{"compound": "non-crystalline In2O3", "system": "In atom (bonded to 5 O; to 6 O without the defect; 2.72 Å from the defect) at an O vacancy (charge +2; the missing O was bonded to 4 In; nearest metals In at 2.3 Å, In at 2.5 Å, In at 2.5 Å, In at 2.7 Å and In at 3.7 Å)", "method": "DFT-r2SCAN", "remark": "not checked against measurements; a learned potential made the glass; without the cell's charged background, about 0.2 eV higher per unit of positive charge; with the core hole its sign may differ", "In 1s BE shift (initial state only) vs. mean In BE of the defect-free film [eV]": 0.36, "ΔE_B(In 1s, initial state) with respect to the same site in the defect-free cell [eV]": 0.17}